First-principles data

DFT-r2SCAN gives monoclinic Sc6HfZrO12 [Pm, #6] a bulk modulus K of 202 GPa.